DFT results

Calculations on an O vacancy with added F near the interface of amorphous Al2O3 on amorphous SiO2 (2.1 Å into the amorphous Al2O3 from interface 1) with hybrid DFT (HSE06) (remark: one site in one model; shallow levels aren't counted; includes a wider rearrangement of the stack) yield a stable charge state at the VBM of amorphous Al$_2$O$_3$ of 1 e and a q at E$_F$ = E$_{CBM}$ of amorphous Al$_2$O$_3$ of -1 e.